First-principles data

With transition-state theory on rev-vdW-DF2//r2SCAN+rVV10, we obtain for the reaction O-H* + Ru(tmm)(CO)3 → O-Ru(CO)3(tmm·H)* (Ru(tmm)(CO)3 = tricarbonyl(trimethylenemethane)ruthenium) at a full inhibitor layer of acetic acid (bound by AcOH + OH* → C2H3O2* + H2O; 3.4 per nm²) on a-SiO2 with an OH site density of 4.1 sites/nm² (10 Pa gas pressure, 1.45 nm² cell) (remark: not checked against measurements; an unconfirmed saddle; one patch of a glass that a learned potential made; the slab has a lower form; with estimated vibrations) a log10 of the rate constant of the reaction from the adsorbed state in s⁻¹ (250 °C) of -4.2.